Simulation summary

a-Si₃N₄ surface at coverages of 4.3 nm⁻² for NH₂ and 4.3 nm⁻² for NH, Br atom (bonded to Hf; one of 4 alike) of intact adsorbed HfBr4, adsorption density 0.86 nm⁻²; PBEsol ΔSCF on r2SCAN+rVV10 geometries (remark: its lab check passed, but had no case like this; one small patch, and a learned potential made the glass; the surface is metastable, as it has a lower form; at best metastable, as a reacted form is lower); EB(Br 3d5/2) (adsorbate-free surface E_vac = 0, calibrated to one experimental line): 72.70 eV
polar orthorhombic ZrO₂ whose cation sites are 12.5% La and 6.25% Ce, with 3.12% of the O sites vacant to compensate, 0 GPa, Zr₂₆La₄Ce₂O₆₂ quasirandom supercell, single configuration, single domain, 1-axis on the long axis, 3-axis on the polarization vector as defined from cubic fluorite; GGA-PBEsol (remark: not checked against measurements; the polar phase is strongly distorted); piezoelectric constant e33: -0.61 C/m2; piezoelectric constant e31: -0.11 C/m2; piezoelectric constant e32: -0.63 C/m2; piezoelectric constant e15: 0.26 C/m2; piezoelectric constant e24: 0.60 C/m2
t-HfO₂ (101) slab in vacuum (P42/nmc, 6 cation layers), indexed on a 3.6 × 3.6 × 5.2 Å cell, 1×2 cell, bare, doped with 2 La for Hf and 1 O vacancy per 89 Å² cell, dopants in the second cation layer; one-shot HSE06 on r2SCAN+rVV10 orbitals and geometries (remark: not checked against measurements; the doped film is only metastable; the k-mesh can miss a band edge); vacuum level on the side nearer the dopants minus the valence band edge energy: 7.79 eV; ionization potential on the side away from the dopants: 7.89 eV; χ (dopant-side surface): 1.99 eV; electron affinity (E_vac − EC), far face: 2.09 eV; computed bandgap energy (counting any surface states): 5.8 eV
elemental silicon-I, interstitial Ti atom (Tiᵢ), charge state +1, 3 unpaired electrons; PBEsol (partly with r2SCAN force constants) + T-matrix (remark: not checked against measurements; leaves out scattering by the defect's spin or reorientation); phonon-scattering resonance frequency f_res: 6.9 THz
β-Ga2O3 in C2/m, W on Ga's site, in its lowest form at each charge; HSE06 hybrid DFT (remark: the supercell may bias an open shell's anisotropy; not checked against measurements); biaxial strain coefficient of the formation energy ((001) plane, tensile strain positive) in charge state +1, Fermi energy at the valence-band maximum: -97 meV/%; strain derivative of the defect formation energy under uniaxial tension along [100], charge state +1, Fermi level at the VBM: -6 meV/%
asymmetric 48.9° grain boundary (1 -4 0)/(-10 -2 7) (Σ51) in L12 Al3Sc; GGA-PBEsol (remark: not checked against measurements); GBE: 1.12 J/m^2
O2 adsorbed on Si0.5Ge0.5(100)-(2×1), with one H on each dimer atom, coverage 0.82 per nm², intact; HSE06-D3//r2SCAN+rVV10 (remark: not checked against measurements; one random arrangement of the alloy; at best metastable, as a reacted form is lower in r2SCAN+rVV10; a bond of the surface opens); E_ads (negative for stable adsorption): 0.04 eV
aluminium in No. 225, F interstitial at the (111) ISF, with respect to its lowest-energy site in the bulk; r2SCAN (VASP) (remark: not checked against measurements); site energy ΔE for 3-fold Al coordination, 1.1 Å from the central plane of the planar defect: 0.189 eV; site energy ΔE for 3-fold Al coordination, 1.2 Å from the central plane of the planar defect: 0.317 eV; site energy ΔE for 4-fold Al coordination, 2.9 Å from the central plane of the planar defect: -0.013 eV; site energy ΔE for 4-fold Al coordination, 4.1 Å from the central plane of the planar defect: -0.011 eV
O atom adsorbed on the surface of a freestanding 1T-ZrS₂ monolayer; HSE06 hybrid DFT (remark: the same atoms are lower as another defect; such sites, shapes and spins missed their lab check); height of the O atom above the outermost atomic plane (q = +1): 0.38 Å; O Bader charge, charge state +1: -1.22 e; total spin magnetization for charge state 0: 0.0 Bohr magnetons; nearest-neighbour O–S distance in charge state 0: 1.64 Å; height of the O atom above the outermost atomic plane (q = 0): 0.66 Å; O Bader charge, charge state 0: -1.15 e
an intermediate of the gas-phase silylation IrCp(CO)2 + SiH4 → Ir(SiH3)(CO)2 + CpH, singlet, whose only reacting bonds are the old Ir-C and the new Ir-Si; ωB97X-D3(BJ); H-C bond distance (bond that forms during the reaction): 2.61 Å; H-C Mayer bond order (bond formed by the reaction): 0.00
(101̄4) twin grain boundary in WC-structured WC; GGA-PBEsol (remark: not checked against measurements); grain boundary formation energy: 3.285 J/m^2
CH₃CCH/Rh(111); rev-vdW-DF2 (remark: this method missed its lab check on binding energies); ΔG of adsorption at 200 °C and a pressure of 10 Pa, harmonic adsorbate model: -1.54 eV; ΔG of adsorption at 300 °C and a pressure of 10 Pa, harmonic adsorbate model: -1.28 eV; ΔG of adsorption at 400 °C and a pressure of 10 Pa, harmonic adsorbate model: -1.02 eV
the reaction Mo(acac)3(g) + 9/4 Zn(C2H5)2(g) → Mo(s) + 9/4 Zn(g) + 9/4 CHCCCH(g) + 9/2 C2H4(g) + 6 CO(g) + 21/2 H2(g), acac: acetylacetonate; r2SCAN+rVV10//rev-vdW-DF2 (remark: this method missed its lab check, putting depositions too far uphill); ZPE-uncorrected reaction energy (electronic energies only): 29.22 eV; ΔG_rxn (200 °C, each gas at 1 bar): 11.43 eV; ΔG_rxn (300 °C, each gas at 1 bar): 8.35 eV; ΔG_rxn (400 °C, each gas at 1 bar): 5.25 eV
gaseous WMe4⁻, doublet, anion of: tetramethyltungsten; ωB97X-D3(BJ); charge on the W atom from Hirshfeld population analysis (HPA): 0.23 e; Hirshfeld charge on each CH3 ligand: -0.31 e; Hirshfeld spin population on the W atom: 0.82; spin population (Hirshfeld) of each Me ligand: 0.04
bare (100) face of TiN vs. amorphous SiO₂ with 4.1 OH per nm², initial uptake of tricarbonyl(trimethylenemethane)ruthenium after the inhibitor trimethoxy(propyl)silane (100 Pa; a layer with a one-molecule gap in each cell wherever it stays), partial pressure of the precursor: 10 Pa; transition-state theory on r2SCAN+rVV10 (no better than guessing on published processes) (remark: this method missed its lab check on sticking probabilities; first steps on ideal surfaces, not a film's selectivity; one patch of a glass that a learned potential made; the reference surface relaxed to a lower form; the slab has a lower form; this approach missed its lab check on selectivity); decades of uptake selectivity, TiN(100) over SiO₂, at 150 °C: 7.6
Ru(CO)₃ + NH₃ dissociation channel of the isolated Ru(CO)₃(NH₃) molecule; r2SCAN-D4//ωB97X-D3(BJ) (remark: not checked against measurements); bond dissociation energy at 0 K: 1.49 eV
reaction of SiH₂(NH₂)-NHSiH₃ (H-rich nitride or polysilazane model cluster) with HF₂⁻ in water to break the Si–N bond, 3 additional explicit water molecules, 1 M etchant, associative mechanism; r2SCAN-D4/SMD//B3LYP-D4 (remark: this method missed its lab check); ΔG(separated reactants → adduct IM3) at 25 °C: -13.9 kJ/mol; Gibbs free energy of the product complex relative to the separated reactants at 25 °C: -51.5 kJ/mol
amorphous In-Ga-Zn oxide (In:Ga:Zn = 1:1:4), Zn atom (bonded to 4 O at 1.85 to 2.25 Å), defect-free, quenched sample 2; HSE06 on r2SCAN geometries (remark: such values missed their lab check; a learned potential made the glass); electric quadrupole interaction constant C_Q(⁶⁷Zn): 35.0 MHz
gaseous GeMeF2, name: difluoro(methyl)germanium; ωB97M-V//ωB97X-D3(BJ); Ge 4p contribution to the hole orbital after ionisation without geometry relaxation: 37 %; Ge 4s contribution to the hole orbital after ionisation without geometry relaxation: 23 %; F 2p contribution to the hole orbital after ionisation without geometry relaxation: 15 %; C 2p contribution to the hole orbital after ionisation without geometry relaxation: 15 %; weight of the vertical-ionisation hole orbital outside the span of the occupied free-atom shells: 5 %; RMS radius of the vertically ionized orbital: 1.7 Å
disordered RuO2 layer on Ru(0001), with 3.8 OH per nm² (a model of ruthenium's native oxide) versus amorphous SiO2 with 4.1 OH per nm², initial uptake of tricarbonyl(trimethylenemethane)ruthenium after the inhibitor (dimethylamino)trimethylsilane (100 Pa; a layer with a one-molecule gap in each cell wherever it stays), partial pressure of the precursor: 10 Pa; transition-state theory on optB88-vdW//r2SCAN+rVV10 (no better than guessing on published processes) (remark: r2SCAN+rVV10 missed its lab check on sticking probabilities; first steps on ideal surfaces, not a film's selectivity; one patch of a glass that a learned potential made; the limits are for a further step that takes 1 s or no time; the reference surface relaxed to a lower form; the slab has a lower form; this approach missed its lab check on selectivity; uptake on SiO2 is rough; uptake on oxidised Ru is rough); lower bound on log₁₀(r_Ru,ox/r_SiO₂) for oxidized Ru at 250 °C: 4.6; upper limit of the common logarithm of the ratio of the uptake rate on oxidized ruthenium to that on SiO₂ at 250 °C: 6.6
clean TiN(100) surface, reaction [C4H9N]H* + Ru(EtCp)2 → [C4H9N]Ru(EtCp)* + EtCpH (Ru(EtCp)2 = bis(ethylcyclopentadienyl)ruthenium) at a full inhibitor layer of butylamine (bound by BuNH2 → C4H10N* + ½ H2; 5.6 per nm²), less one molecule per cell,, lateral cell area 1.78 nm², under 10 Pa of gas; transition-state theory on r2SCAN+rVV10 (remark: not checked against measurements; a lower path may exist; from a constrained structure, not a true saddle; the final products' energy is unknown; with estimated vibrations); log10 of net reaction events per site per second at 150 °C, disregarding competing reactions: -64.7; log10 of net reaction events per site per second at 250 °C, disregarding competing reactions: -52.5; log10 of net reaction events per site per second at 350 °C, disregarding competing reactions: -44.2
tetragonal (P42/nmc) ZrO2 with Y on 12.5% of the cation sites and compensating vacancies on 3.12% of the O sites, with the dopants clustered on neighbouring sites, no external stress, supercell composition Zr₂₈Y₄O₆₂; r2SCAN+rVV10; ⟨ε∞⟩: 4.95
ferroelectric Pca21-phase ZrO₂ with uncompensated V_O (1.56% of O sites), Zr₃₂O₆₃ cell, single-domain (001) film at +2% equibiaxial strain, index 1 for the long axis and 3 for the direction of polarization with respect to fluorite; r2SCAN+rVV10 (remark: not checked against measurements); piezoelectric constant e33: -2.46 C/m2; piezoelectric constant e31: -2.82 C/m2; piezoelectric constant e32: -2.17 C/m2; piezoelectric constant e15: -0.51 C/m2; piezoelectric constant e24: 0.57 C/m2
gas-phase dissociative ionization e⁻ + Cu(acac)(PH3) → Cu(acac) + PH3⁺ + 2 e⁻, acac: acetylacetonato; B2GP-PLYP-D3(BJ)//ωB97X-D3(BJ) (remark: not checked against measurements); thermodynamic threshold (T = 0 K): 11.19 eV
GeO₂ model cluster Ge(OH)₃-OGe(OH)₃ at the third transition state of its germanium–oxygen bond cleavage by NH₃ in aqueous medium, 3 further explicit waters, etchant at 1 mol/L, associative path; at this point: 2 H transfers; B3LYP-D4/C-PCM; length of the Ge–O bond to the leaving group: 2.027 Å; imaginary-mode frequency νi (magnitude): 443 cm-1
a single Au adatom on W(110); r2SCAN+rVV10 (remark: this method missed its lab check on barriers); lowest hopping diffusion barrier: 0.259 eV
gas-phase reaction Ti(NMe2)4(AsH3) → Ti(NMe2)4 + AsH3; PBE0-D3(BJ) (remark: not checked against measurements; a ligand is only loosely held); bond dissociation enthalpy (BDE) at 298 K: 13.7 kJ/mol; ΔS(298 K, 1 bar) for the reaction: 128 J/(mol K)
ionizing collision of an electron with a free GaH(PH₃) molecule producing Ga(PH₃) + H⁺ + 2e; r2SCAN-D4//ωB97X-D3(BJ) (remark: not checked against measurements); thermodynamic threshold (T = 0 K): 16.29 eV
V_In–H complex near the a-HfO₂/a-In₃GaZn₂O₈ interface, within non-crystalline In₃GaZn₂O₈, 3.2 Å from interface no. 1; HSE06 hybrid DFT (remark: one site in one model; includes a wider rearrangement of the stack; a broken-symmetry spin state; not checked against measurements); Eb (positive if bound) vs. interstitial H 6.3 Å into amorphous In₃GaZn₂O₈, EF at the valence band maximum of amorphous In₃GaZn₂O₈: -0.22 eV
zirconium in No. 194, Sc solute atom at an Zr lattice site near the I2 SF on (0001); r2SCAN meta-GGA (remark: not checked against measurements); segregation energy at the site closest to the fault plane (negative = bound): 0.098 eV; E_seg at the most stable site near the fault, negative for binding: 0.017 eV
transfer of one H atom from adsorbed cyclo[C(CCH₃)CCHCHCH] to the surface, giving cyclo[C(CCH₂)CCHCHCH]*, on the silicon-terminated (111) facet of NiSi₂; rev-vdW-DF2 (remark: not checked against measurements); surface reaction energy ΔE, each adsorbate in its own cell: 0.50 eV
In-doped, O-deficient anatase TiO₂ (4 In_Ti + 2 V_O in 8 f.u.), lowest-energy arrangement identified, zero stress, space group C2/m, ideal anatase cell setting with a ≤ b; PBEsol on r2SCAN+rVV10 geometries (remark: this method missed its lab check; the anatase cell is partly reconstructed); electronic dielectric constant along a: 4.43; ion-clamped dielectric constant along b: 4.59; high-frequency dielectric constant along c: 4.71